Simulation summary

formula & space group & system & theory & computed band-gap energy [eV] \\
\hline
tetragonal Cd$_{5}$SSe$_{4}$ & #82 & (100) face, 9.5-Å-thick slab & DFT-HSE06 & 1.67 \\